According to r²SCAN, vanadium iridium germanide (V12IrGe3) [Pmmm] has a ΔE_f of -0.42 eV atom⁻¹.
According to r²SCAN+U, iridium vanadium oxide (IrV3O9) [C2/c] has a ΔE_f of -2.03 eV atom⁻¹.
According to r²SCAN, lutetium manganese silicide (LuMn2Si2) [I4/mmm] has a ΔE_f of -0.61 eV atom⁻¹.
According to r²SCAN, NaScS2 [P63/mmc] (no spin) has a ΔE_f of -2.00 eV atom⁻¹.
According to r²SCAN, barium aluminate [Pnma] has a ΔE_f of -3.01 eV atom⁻¹. Measurements on BaAl2O4 (P63) find a formation enthalpy of -2327.6 kJ/mol (298 K).
According to r²SCAN, the Rh-Au-Sn compound RhAuSn2 [P-3m1] has a ΔE_f of -0.34 eV atom⁻¹.
At the r²SCAN+U level, Ba2HoCu2CoO7 [Pmc2_1] shows a ΔE_f of -2.23 eV atom⁻¹.
According to r²SCAN, the Nb-W compound Nb3W [Fm-3m] has a ΔE_f of -0.02 eV atom⁻¹.
According to r²SCAN, Ca3MgSn2O8 [C2/c] has a ΔE_f of -2.55 eV atom⁻¹.
According to r²SCAN, calcium gallium arsenide (Ca5Ga2As6) [Pbam] has a ΔE_f of -1.13 eV atom⁻¹.
At the r²SCANh level, Sr15PbGe16O48 [Fm-3m] shows a ΔE_f of -2.39 eV atom⁻¹.
At the r²SCAN level, the Mn-Fe-Al compound Mn2Fe3Al4 [I4/mmm] shows a ΔE_f of -0.22 eV atom⁻¹.
At the r²SCAN level, the Cr-Rh compound CrRh7 [Fm-3m] shows a ΔE_f of -0.09 eV atom⁻¹.
At the r²SCAN level, iridium shows a ΔE_f of 0.00 eV atom⁻¹.
At the r²SCAN level, potassium niobium sulfide (KNb6S8) [P-3] shows a ΔE_f of -1.36 eV atom⁻¹.
At the r²SCAN+rVV10 level, Hf3AlN [Cmcm] shows a ΔE_f of -1.08 eV atom⁻¹.
At the r²SCANh level, Ag8Cd16Ga7AsS32 [Cm] shows a ΔE_f of -0.71 eV atom⁻¹.
At the r²SCAN level, the Th-Ni compound ThNi2 [Cmmm] (nonmagnetic calculation) shows a ΔE_f of -0.37 eV atom⁻¹.
At the r²SCAN+rVV10 level, silver magnesium indium telluride (AgMg2InTe4) [I-42m] shows a ΔE_f of -0.67 eV atom⁻¹.
According to HSE06, ZnGa2GeN4 [P1] has a ΔE_f of -0.39 eV atom⁻¹.
According to r²SCAN+rVV10, monoclinic PdBi2 has a ΔE_f of -0.21 eV atom⁻¹.
According to r²SCAN, the V-Au compound VAu5 [C2/m] has a ΔE_f of -0.04 eV atom⁻¹.
According to r²SCAN, tantalum nickel silicide (Ta2Ni3Si) [P6_3/mmc] has a ΔE_f of -0.51 eV atom⁻¹.
According to r²SCAN+rVV10, CdSiN2 [Pna2_1] has a ΔE_f of -0.79 eV atom⁻¹.
At the r²SCAN level, calcium aluminum vanadium oxide (Ca2AlVO5) [Ima2] shows a ΔE_f of -3.14 eV atom⁻¹.
At the r²SCAN level, hafnium rhodium germanide (HfRhGe) [P-62m] shows a ΔE_f of -0.94 eV atom⁻¹.
According to r²SCAN+rVV10, nickel vanadium oxide (Ni2V4O9) [P-3c1] has a ΔE_f of -2.31 eV atom⁻¹.
According to r²SCAN, V5C2 [P-1] has a ΔE_f of -0.43 eV atom⁻¹.
According to r²SCAN+rVV10, indium tin arsenide (In16SnAs15) [I-43m] (nonmagnetic calculation) has a ΔE_f of -0.31 eV atom⁻¹.
According to r²SCAN, the Fe-Pt compound Fe4Pt [I4/m] has a ΔE_f of -0.17 eV atom⁻¹.
According to HSE06+D3, 4H-cadmium bromide has a ΔE_f of -0.99 eV atom⁻¹. When CdBr2 (hexagonal) is measured, the formation enthalpy is -316 kJ/mol (298 K).
According to r²SCAN+rVV10, HgGa4Sb4Te [I-4] has a ΔE_f of -0.16 eV atom⁻¹.